First-principles data

At the PBEsol+DMFT level, Ti2TaV3C4 [P-3m1] (at 4 GPa) shows a highest long-lived on-site d-electron moment in the paramagnetic (PM) phase of 0.556 μ_B, a largest unscreened (instantaneous) d-shell local moment of 1.853 μ_B and a quasiparticle mass enhancement of 1.498.